## WSSe [#187], -2.4% biaxial strain in the (0001) plane, other dimensions held
GFN1-xTB (tight binding) results
elastic strain energy: 15.24 meV/atom
average of the two in-plane principal stresses (tension taken as positive): -5.982 GPa

## SnMgO2, sheet, +3% uniaxial strain along a shortest lattice vector, other dimensions held
PET-OMat-S+D3(BJ) (machine-learned potential) results
elastic strain energy: 6.519 meV/atom
uniaxial stress (tension positive): 1.756 N/m

## silver aluminum telluride (AgAlTe2) [#6], +3% uniaxial strain along [100], other dimensions held
DFT (PBEsol) results
elastic strain energy: 4.701 meV/atom
longitudinal stress in uniaxial tension (+) or compression (−): 1.734 GPa

## Ge5Si3 [#160], +2.25% uniaxial strain along [0001]
GFN1-xTB (tight binding) results
elastic strain energy: 4.112 meV/atom
longitudinal stress in uniaxial tension (+) or compression (−): 2.475 GPa

## antimony trisulfide (Sb2S3) [#12], +3% biaxial strain in the (001) plane, other dimensions held
MACE-MPA-0+D3(BJ) (machine-learned potential) results
elastic strain energy: 9.105 meV/atom
average of the two in-plane principal stresses (tension taken as positive): 1.769 GPa

## InGaSTe [#31], -1.5% uniaxial strain along [100]
PET-OMAD-S (machine-learned potential) results
elastic strain energy: 0.871 meV/atom
longitudinal stress in uniaxial tension (+) or compression (−): -0.744 GPa

## B2 MgAg [#221], +1.5% biaxial strain in the (001) plane
EAM (force field) results
elastic strain energy: -0.158 meV/atom
average of the two in-plane principal stresses (tension taken as positive): -0.046 GPa

## Na6PBi [#166], +2.4% biaxial strain in the (0001) plane
SevenNet-0 (machine-learned potential) results
elastic strain energy: 4.223 meV/atom
average of the two in-plane principal stresses (tension taken as positive): 1.071 GPa

## C15 HfV2, +1% biaxial strain in the (001) plane
SevenNet-0 (machine-learned potential) results
elastic strain energy: 0.841 meV/atom
average of the two in-plane principal stresses (tension taken as positive): 0.830 GPa

## tungsten disulfide (WS2) [#194], +0.8% biaxial strain in the (0001) plane
GFN1-xTB (tight binding) results
elastic strain energy: 1.596 meV/atom
average of the two in-plane principal stresses (tension taken as positive): 1.843 GPa

## TiPdGe [P-62m], -3% biaxial strain in the (0001) plane, other dimensions held
SevenNet-0 (machine-learned potential) results
elastic strain energy: 26.62 meV/atom
average of the two in-plane principal stresses (tension taken as positive): -9.591 GPa

## MnP-type NiSi [Pnma], -2.4% biaxial strain in the (010) plane, other dimensions held
DFT (PBEsol) results
remark: doubtful
elastic strain energy: 17.07 meV/atom

## TiO2 [P3221], +1.6% biaxial strain in the (0001) plane, other dimensions held
DFT (PBEsol) results
elastic strain energy: 4.388 meV/atom
average of the two in-plane principal stresses (tension taken as positive): 2.522 GPa

## HfZr3Se8 [#164], +1.5% biaxial strain in the (0001) plane
r2SCAN+rVV10 results
elastic strain energy: 4.897 meV/atom
average of the two in-plane principal stresses (tension taken as positive): 1.999 GPa

## In4Te2SeS [#156], -1.5% biaxial strain in the (0001) plane, other dimensions held
PBE+D3(BJ) results
elastic strain energy: 4.208 meV/atom
average of the two in-plane principal stresses (tension taken as positive): -1.241 GPa

## CsKY2Cd2N4 [#121], +0.8% biaxial strain in the (001) plane
DFT (PBEsol) results
elastic strain energy: 1.296 meV/atom
average of the two in-plane principal stresses (tension taken as positive): 1.174 GPa